DFT results

At the GW (G₀W₀@r2SCAN) level, hexagonal Ba₃As₂Sb (P-62m) (biaxially strained by -3.6% in the (10-10) plane) shows a theoretical band-gap energy of 1.04 eV.
At the r²SCAN level, Co2Pt3Cu2 (R3m) shows a theoretical band-gap energy of 0.00 eV.
According to HSE, cubic MnRhPdGa (F-43m) has a theoretical band-gap energy of 0.00 eV.
At the GGA-PBEsol level, orthorhombic PtCo₃B₂ (Fmm2) (cell parameters taken from NiCo₃B₂) shows a theoretical band-gap energy of 0.00 eV.
According to r²SCAN, Sr4SnGeO8 (Cmmm) has a theoretical band-gap energy of 3.45 eV.
According to DD-RSH-CAM, K2CdTiO4 (I-4) (+1.12% shear strain between [001] and [110]) has a theoretical band-gap energy of 6.39 eV.
At the HSE level, cubic Zr₄Au₄AlGa₃ (P-43m) ([001] axis strained uniaxially by +3%) shows a theoretical band-gap energy of 0.82 eV.
At the r2SCAN+D3(BJ) level, Hf3TeS5 (P31m) shows a theoretical band-gap energy of 1.09 eV.
At the PBEsol+DMFT level, AuVSe2 (R-3m) (at 15 GPa) shows a theoretical band-gap energy of 0.00 eV.
At the optB88-vdW level, tetragonal LaAgIn₅ (P4/mmm) shows a theoretical band-gap energy of 0.00 eV.
At the GGA-PBEsol level, orthorhombic MnVO₄ (Cmmm) shows a theoretical band-gap energy of 0.00 eV.
According to LDA+U, cubic MgCoAl₄O₈ (F-43m) has a theoretical band-gap energy of 2.99 eV.